With DFT (r2SCAN), we obtain for the (001) surface of GdS2 (space group P21/c) (3.9 Å film) a highest spin magnetic moment among all atomic sites of 6.992 μ_B.
Calculations on cubic Ag1 Ga1 In1 La1(1 1 0) surface (space group #216) (slab thickness = 5.0 Å) with WC (remark: doubtful: the gap is so narrow that the bands may be crossed or inverted) yield a computed minimum vertical band gap of 0.049 eV.
Calculations on the (100) surface of KNaSmNbO5 (space group P4/nmm) (5.6 Å film) with HISS yield an electron affinity χ of 1.77 eV.
Calculations on the neutral Mg vacancy (VMg) in cubic Ag1 Mg1 Pd1 Zr1 (space group #216) (pure-element reservoirs, 32-atom supercell) with DFT (PBEsol) yield a formation energy E_f of 2.44 eV.
With DFT (PBEsol), we obtain for a neutral Ga-on-In antisite (2-fold site) in In2Ga6N7Sb (space group Pm) (32-atom cell) a mean density of states in a window of roughly ±0.4 eV centred on E_F of 0.107 states/eV per atom.
With DFT (r2SCAN), we obtain for hexagonal Al3 Cu1 Hf3 Ir2(10-10) surface (space group #189) (slab thickness = 12.4 Å) (remark: doubtful) a mean density of states in a window of roughly ±0.2 eV centred on E_F of 0.527 states/eV per atom.
Calculations on the neutral Cl vacancy (VCl) (3-fold site) in triclinic Ag1 Cl6 Na1 (space group #2) (pure-element reservoirs, 32-atom supercell) with HSE06+D3(BJ) (remark: doubtful: it includes the strain energy of another functional's geometry) yield a formation energy E_f of 0.76 eV.
With DFT (r2SCAN), we obtain for monoclinic C1 Ti1 Zr1 (space group #12) a cell parameter a of 10.43 Å, a cell length b of 3.223 Å, a cell parameter along the c axis of 5.556 Å, a density ρ of 5.481 g/cm3, a mean NN distance of 2.178 Å and a conventional unit cell angle β of 101.2 °.